First-principles data

With HSE06, we obtain for Ag2CdSiSeS3 in No. 7 a calculated electronic band gap of 2.4 eV.